crystal  symmetry  system  functional  remark  specific surface energy [J/m^2]
AuPd3 (100)  I4/mmm  7.9 Å thin film  HSE06  doubtful: it includes the strain energy of another functional's geometry  1.4
BiSnSc4N2 (11-20)  P-6m2  6.6 Å thin film  LDA  doubtful: it includes the strain energy of another functional's geometry  1.5